DFT results

At the HISS level, oxygen vacancy with incorporated hydrogen near the interface between amorphous HfO2 and the amorphous InGa3Zn2O8 beneath it (2.5 Å into the amorphous InGa3Zn2O8 from interface 1) (remark: one site in one model; the passivant doesn't stay bonded at the defect; not checked against measurements) shows a binding energy Eb referenced to an isolated H atom, positive for a bound state, with the defect charge unchanged at +1 of 3.10 eV.

According to DFT (r2SCAN), near-interface W_Ga with added H in a-SiO2/a-InGaZnO4 (model 2) (2.5 Å into the amorphous InGaZnO4 from interface 1) (remark: one site in one model; includes a wider rearrangement of the stack; the passivant doesn't stay bonded at the defect; an unsure charge correction; its depth differs with its charge; not checked against measurements) has a binding energy Eb referenced to an isolated H atom, positive for a bound state, with the defect charge unchanged at +3 of 2.72 eV, a binding energy Eb referenced to an isolated H atom, positive for a bound state, with the defect charge unchanged at +2 of 3.43 eV, a binding energy of H relative to a free H atom (positive if bound), Fermi level at the VBM of amorphous InGaZnO4 of 5.01 eV, a binding energy Eb referenced to an isolated H atom, positive for a bound state, for the Fermi level at the middle of the amorphous InGaZnO4 band gap of 4.26 eV and a dissociation energy for release of a free H atom, EF = E_CBM of a-InGaZnO4 of 3.50 eV.

At the HSE06+D3(BJ) level, a Se vacancy with added H near the interface of amorphous HfO2 on monolayer WSe2 (1.6 Å into the monolayer WSe2 from interface 1) (remark: one site in one model; not checked against measurements) shows a binding energy Eb referenced to an isolated H atom, positive for a bound state, with the defect charge unchanged at 0 of 2.70 eV, a binding energy Eb referenced to an isolated H atom, positive for a bound state, with the defect charge unchanged at -1 of 2.74 eV, a binding energy Eb referenced to an isolated H atom, positive for a bound state, with the defect charge unchanged at -2 of 2.67 eV, a binding energy (positive if bound) relative to a free H atom (Fermi level at mid-gap of monolayer WSe2) of 2.70 eV and a binding energy (positive if bound) relative to a free H atom (Fermi level at the CBM of monolayer WSe2) of 2.67 eV.

At the DFT (r2SCAN) level, Al on Ga's site with added H near the interface of amorphous HfO2 on amorphous InGaZnO4 (6.4 Å into the amorphous InGaZnO4 from interface 1) (remark: one site in one model; not checked against measurements) shows a binding energy of H relative to a free H atom (positive if bound), Fermi level at the VBM of amorphous InGaZnO4 of 4.54 eV, a binding energy Eb referenced to an isolated H atom, positive for a bound state, for the Fermi level at the middle of the amorphous InGaZnO4 band gap of 3.78 eV and a dissociation energy for release of a free H atom, EF = E_CBM of a-InGaZnO4 of 3.03 eV.

According to hybrid DFT (HSE06), Al on Ga's site with added H near the interface of amorphous Al2O3 on amorphous InGa3Zn2O8 (2.1 Å into the amorphous InGa3Zn2O8 from interface 1) (remark: one site in one model; not checked against measurements) has a binding energy of H relative to a free H atom (positive if bound), Fermi level at the VBM of amorphous InGa3Zn2O8 of 5.57 eV, a binding energy Eb referenced to an isolated H atom, positive for a bound state, for the Fermi level at the middle of the amorphous InGa3Zn2O8 band gap of 4.14 eV and a dissociation energy for release of a free H atom, EF = E_CBM of a-InGa3Zn2O8 of 2.71 eV.

According to hybrid DFT (HSE06), substitutional Ge at the In site with added H near the interface between amorphous Al2O3 and bixbyite In2O3(001) (3.7 Å into the bixbyite In2O3 from interface 1) (remark: one site in one model; not checked against measurements) has an E_bind referenced to a free H atom (Fermi energy at the VBM of bixbyite-phase In2O3, positive if favorable) of 4.74 eV, a hydrogen binding energy referenced to the isolated atom (Fermi energy at the center of the bixbyite In2O3 bandgap, positive if favorable) of 3.44 eV and an energy cost of removing the bound H as a free atom with EF at the conduction band edge of bixbyite-phase In2O3 of 2.14 eV.

According to DFT (r2SCAN), N substituting for O, with H added, near the a-HfO2/a-In3GaZn2O8 interface (6.4 Å into the amorphous In3GaZn2O8 from interface 1) (remark: one site in one model; not checked against measurements) has a binding energy Eb referenced to an isolated H atom, positive for a bound state, with the defect charge unchanged at 0 of 4.22 eV and a dissociation energy for release of a free H atom, EF = E_CBM of a-In3GaZn2O8 of 3.96 eV.

At the hybrid DFT (HSE06) level, N occupying a lattice site of Si with additional H near the interface between a film of Al2O3 and its Si(001) substrate (3.5 Å into the Si from interface 1, the upper (001) face of Si against Al2O3) (remark: one site in one model; the passivant doesn't stay bonded at the defect; not checked against measurements) shows a binding energy Eb referenced to an isolated H atom, positive for a bound state, with the defect charge unchanged at 0 of 3.06 eV, a binding energy referenced to a single H atom in vacuum (Fermi level midway between the Si VBM and CBM, positive for exothermic binding) of 3.06 eV and an Eb vs. free H atom (EF = EC of Si, positive if bound) of 2.76 eV.

According to HISS, a Si dangling bond (backed by three Si, a centre of the Pb family) with added H near the interface of Si4O5N2 on Si(001) (0.9 Å into the Si from interface 1) (remark: one site in one model; a lower structure may be missing; the same calculation in HSE06 missed its lab check) has a binding energy Eb referenced to an isolated H atom, positive for a bound state, with the defect charge unchanged at 0 of 3.23 eV, a binding energy relative to an isolated H atom with the Fermi level at the Si valence band maximum (positive = bound) of 3.23 eV, a binding energy referenced to a single H atom in vacuum (Fermi level midway between the Si VBM and CBM, positive for exothermic binding) of 3.23 eV and an Eb vs. free H atom (EF = EC of Si, positive if bound) of 3.23 eV.

At the DFT (r2SCAN) level, Sn on Zn's site with added H near the interface of amorphous Al2O3 on amorphous InGaZn4O7 (2.3 Å into the amorphous InGaZn4O7 from interface 1) (remark: one site in one model; not checked against measurements) shows a binding energy of H relative to a free H atom (positive if bound), Fermi level at the VBM of amorphous InGaZn4O7 of 3.86 eV, a binding energy Eb referenced to an isolated H atom, positive for a bound state, for the Fermi level at the middle of the amorphous InGaZn4O7 band gap of 3.20 eV and a dissociation energy for release of a free H atom, EF = E_CBM of a-InGaZn4O7 of 2.54 eV.

At the hybrid DFT (HSE06) level, a Ge dangling bond (backed by three Si) with added H near the interface of SiO2 on relaxed Si0.75Ge0.25(001) (0.6 Å into the Si0.75Ge0.25 from interface 2) (remark: one site in one model; a lower structure may be missing; this method missed its lab check) shows a binding energy Eb referenced to an isolated H atom, positive for a bound state, with the defect charge unchanged at 0 of 3.14 eV, a hydrogen binding energy referenced to the free atom (Fermi energy at the Si0.75Ge0.25 valence-band maximum, positive if favourable) of 3.14 eV, a H binding energy Eb (free-atom reference, positive if bound, EF at Si0.75Ge0.25 midgap) of 3.14 eV and a hydrogen binding energy referenced to the isolated atom in the n-type limit (Fermi energy at the CBM of Si0.75Ge0.25, positive if favorable) of 2.84 eV.

At the HISS level, a missing zinc atom with added H near the interface of amorphous HfO2 on amorphous InGaZn4O7 (2.2 Å into the amorphous InGaZn4O7 from interface 1) (remark: one site in one model; the defect moves or rebonds away from this site; includes a wider rearrangement of the stack; the passivant doesn't stay bonded at the defect; not checked against measurements) shows a binding energy Eb referenced to an isolated H atom, positive for a bound state, with the defect charge unchanged at +2 of 4.40 eV, a binding energy Eb referenced to an isolated H atom, positive for a bound state, with the defect charge unchanged at +1 of 4.43 eV, a binding energy of H relative to a free H atom (positive if bound), Fermi level at the VBM of amorphous InGaZn4O7 of 5.89 eV and a binding energy Eb referenced to an isolated H atom, positive for a bound state, for the Fermi level at the middle of the amorphous InGaZn4O7 band gap of 4.40 eV.

At the HISS level, a Si dangling bond (backed by two Si and one O) with added H near the interface of SiO2 on Si(001) (model 3) (0.8 Å into the Si from interface 2) (remark: one site in one model; a lower structure may be missing; the same calculation in HSE06 missed its lab check) shows a binding energy Eb referenced to an isolated H atom, positive for a bound state, with the defect charge unchanged at 0 of 3.40 eV, a binding energy relative to an isolated H atom with the Fermi level at the Si valence band maximum (positive = bound) of 2.72 eV, a binding energy referenced to a single H atom in vacuum (Fermi level midway between the Si VBM and CBM, positive for exothermic binding) of 3.40 eV and an Eb vs. free H atom (EF = EC of Si, positive if bound) of 3.40 eV.

According to DFT (r2SCAN), N on O's site with added H near the interface of amorphous Al2O3 on amorphous InGaZnO4 (2.5 Å into the amorphous InGaZnO4 from interface 1) (remark: one site in one model; a nearby site is lower; a lower state of another sort isn't counted; includes a wider rearrangement of the stack; the passivant doesn't stay bonded at the defect; its depth differs with its charge; not checked against measurements) has a binding energy Eb referenced to an isolated H atom, positive for a bound state, with the defect charge unchanged at +2 of 3.68 eV.

At the hybrid DFT (HSE06) level, oxygen vacancy with incorporated hydrogen near the interface between amorphous HfO2 and the amorphous In2O3 beneath it (5.4 Å into the amorphous HfO2 from interface 1) (remark: one site in one model; a nearby site is lower; a lower state of another sort isn't counted; a lower structure may be missing; the passivant doesn't stay bonded at the defect; includes a wider rearrangement of the stack; not checked against measurements) shows a binding energy of H relative to a free H atom (positive if bound), Fermi level at the VBM of amorphous In2O3 of 6.85 eV, a binding energy Eb referenced to an isolated H atom, positive for a bound state, for the Fermi level at the middle of the amorphous In2O3 band gap of 5.83 eV and a dissociation energy for release of a free H atom, EF = E_CBM of a-In2O3 of 4.82 eV.

At the HISS level, Si-site C complexed with H in the vicinity of the interface between SiO2 and basal-plane 4H-SiC (5.8 Å into the 4H-SiC from interface 1, the Si face, (0001), of 4H-SiC against SiO2) (remark: one site in one model; the passivant doesn't stay bonded at the defect; not checked against measurements) shows a binding energy Eb referenced to an isolated H atom, positive for a bound state, with the defect charge unchanged at +1 of 3.62 eV, a binding energy Eb referenced to an isolated H atom, positive for a bound state, with the defect charge unchanged at 0 of 2.05 eV, a binding energy relative to an isolated H atom (positive if bound) with the Fermi level at the 4H-SiC valence band maximum of 3.62 eV and an energy cost of removing the bound H as a free atom with EF at mid-gap of 4H-SiC of 2.05 eV.